crystal  space group  functional  remark  energy of formation [eV/atom]
ordered Cd₀.₅Zn₀.₅SnO₃  #146  r²SCAN  doubtful: it includes the strain energy of another functional's geometry  -1.7
Cs4Sb3AsP2  Cm  GGA-PBEsol  doubtful: it includes the strain energy of another functional's geometry  -0.4